CoLiCs2O4 [#70] was studied in hybrid DFT (HSE06), where its calculated E_gap equals 2.4 eV.

NbZrHf2 [#123] was studied in DFT (r2SCAN), where its spectral width of the hyperbolic regime equals 0.00 eV and its avg. Im ε_inter for λ from 800 to 2500 nm equals 44.

Within DFT (r2SCAN), Zn6Ga5 [C2/m] is found to have a ⟨q_Bader⟩(Zn) of 0.00 e and a ⟨q_Bader⟩(Ga) of 0.00 e.

Within r²SCAN+rVV10, BaSb2S4 [#63] is found to have a dE_g/dP of -54.2 meV/GPa, a calculated derivative of the band gap with respect to ln V of 3.31 eV, a calculated derivative of the smallest direct gap with respect to ln V of 3.31 eV and a B of 61.0 GPa.